{"compound": "ordered In0.5Ga1.5O3", "space_group": "Cm", "method": "DFT-r2SCAN", "magnetic moment [Bohr magnetons per atom]": 0.00}
{"compound": "Sc3NiGe3", "space_group": "C2/m", "method": "DFT-r2SCAN", "magnetic moment [Bohr magnetons per atom]": 0.00}
{"compound": "Na2CdSe2", "space_group": "Ibam", "method": "r2SCAN+rVV10", "magnetic moment [Bohr magnetons per atom]": 0.00}
{"compound": "Li3In", "space_group": "Fm-3m", "method": "r2SCAN+rVV10", "magnetic moment [Bohr magnetons per atom]": 0.00}
{"compound": "Sc3Ni6Pb5", "space_group": "Immm", "method": "DFT-r2SCAN", "magnetic moment [Bohr magnetons per atom]": 0.00}
{"compound": "RuSi4P4", "space_group": "P1", "method": "DFT-HSE06", "magnetic moment [Bohr magnetons per atom]": 0.00}
{"compound": "Nb3VO8", "space_group": "Cm", "method": "r2SCAN+U", "magnetic moment [Bohr magnetons per atom]": 0.25}
{"compound": "Cu7MgSb8F48", "space_group": "Fm-3m", "method": "DFT-r2SCAN", "magnetic moment [Bohr magnetons per atom]": 0.00}
{"compound": "Bi16HfZr7O40", "space_group": "Cm", "method": "r2SCANh", "magnetic moment [Bohr magnetons per atom]": 0.00}
{"compound": "Sr2As2O7", "space_group": "C2/m", "method": "DFT-r2SCAN", "magnetic moment [Bohr magnetons per atom]": 0.00}
{"compound": "Sc8CN3", "space_group": "R-3m", "method": "DFT-r2SCAN", "magnetic moment [Bohr magnetons per atom]": 0.00}
{"compound": "ErMn2Ge2", "space_group": "I4/mmm", "method": "vdW-DF-cx", "remark": "4f moments left out", "magnetic moment [Bohr magnetons per atom]": 0.00}
{"compound": "ordered Ta0.5Nb0.5O2", "space_group": "I41/a", "method": "DFT-HSE06", "magnetic moment [Bohr magnetons per atom]": 0.00}
{"compound": "Bi2S", "space_group": "P-3m1", "method": "r2SCAN+rVV10", "magnetic moment [Bohr magnetons per atom]": 0.00}
{"compound": "RbBaTaS4", "space_group": "Pnma", "method": "DFT-r2SCAN", "magnetic moment [Bohr magnetons per atom]": 0.00}
{"compound": "monoclinic Ga2S3", "space_group": "Cc", "method": "DFT-HSE06", "magnetic moment [Bohr magnetons per atom]": 0.00}
{"compound": "Al2CS", "space_group": "P-3m1", "method": "DFT-HSE06", "magnetic moment [Bohr magnetons per atom]": 0.00}
{"compound": "InNb2O6", "space_group": "C2/m", "method": "DFT-r2SCAN", "magnetic moment [Bohr magnetons per atom]": 0.00}
{"compound": "Ag4Ge", "space_group": "I4/m", "method": "DFT-r2SCAN", "magnetic moment [Bohr magnetons per atom]": 0.00}
{"compound": "Hf3CuGa3", "space_group": "C2/m", "method": "DFT-r2SCAN", "magnetic moment [Bohr magnetons per atom]": 0.00}
{"compound": "Mg2Cu3Ge", "space_group": "P63/mmc", "method": "DFT-r2SCAN", "magnetic moment [Bohr magnetons per atom]": 0.00}
{"compound": "hafnium molybdate (HfMo2O8)", "space_group": "P-31c", "method": "r2SCAN+rVV10", "magnetic moment [Bohr magnetons per atom]": 0.00}
{"compound": "SbS", "space_group": "P21/c", "method": "r2SCAN+rVV10", "magnetic moment [Bohr magnetons per atom]": 0.00}
{"compound": "RbCO", "space_group": "I4/mmm", "method": "DFT-r2SCAN", "magnetic moment [Bohr magnetons per atom]": 0.00}
{"compound": "europium oxybromide (EuOBr)", "space_group": "P4/nmm", "method": "DFT-r2SCAN", "remark": "the magnetic order is undecided", "magnetic moment [Bohr magnetons per atom]": 2.00}
{"compound": "ScHf4C3N2", "space_group": "R-3m", "method": "DFT-r2SCAN", "magnetic moment [Bohr magnetons per atom]": 0.00}
{"compound": "CaMg7Cd8Te8Se8", "space_group": "P1", "method": "HSEsol", "magnetic moment [Bohr magnetons per atom]": 0.00}
{"compound": "(SeBrF5)(SeF6)11", "space_group": "P1", "method": "optB86b-vdW", "magnetic moment [Bohr magnetons per atom]": 0.00}
{"compound": "Ti3Ni2", "space_group": "Pmmm", "method": "DFT-r2SCAN", "magnetic moment [Bohr magnetons per atom]": 0.00}
{"compound": "A15 Nb3In", "method": "DFT-r2SCAN", "magnetic moment [Bohr magnetons per atom]": 0.00}
{"compound": "Mg11Zn24SnO36", "space_group": "Fmm2", "method": "r2SCANh", "magnetic moment [Bohr magnetons per atom]": 0.00}
{"compound": "Dy2Zr2O7", "space_group": "Fd-3m", "method": "DFT-r2SCAN", "remark": "4f moments left out", "magnetic moment [Bohr magnetons per atom]": 0.00}